Simulation summary

Within HSEsol, a sheet of β-PbO (layer count 4) is found to have a computed bandgap energy of 2.98 eV. Experimentally, bulk PbO (orthorhombic, Pbcm) has a band gap of 2.7 eV (indirect).